NaSH in P4/nmm by PBEsol+D3(BJ) => volume 16.7 Å3/atom
Ni4GeSi in C2/m, No. 12, at 6 GPa by CHGNet 0.3.0 (machine-learned potential) (remark: doubtful) => volume 12.5 Å3/atom
Zn3Mg2O5 in R3m, No. 160, at 2 GPa by rigid-ion Morse (force field) => volume 11.7 Å3/atom
Ge2Sb2Se2Te3 in Cm, No. 8, -1.5% biaxial strain in the (100) plane by PBEsol => volume 27.2 Å3/atom
Ag3Bi in Pmm2 by PBEsol (remark: without LO-TO splitting) => highest phonon wavenumber at q = 0 (without LO–TO splitting) 143 cm^-1
GaTlIn2Te4 in I222, No. 23, -3.6% biaxial strain in the (100) plane by PET-OMat-S (machine-learned potential) => energy difference ΔE with respect to the unstrained lattice 10.02 meV atom⁻¹, mean in-plane stress (negative in compression) -1.469 GPa
Co3Ti3Ge2Si in P-6, No. 174 by LDA (remark: doubtful: it includes the strain energy of another functional's geometry) => ΔH_f -0.76 eV/atom
Li2CoOF2 in P4/nmm by PBE+U => volume 9.1 Å3/atom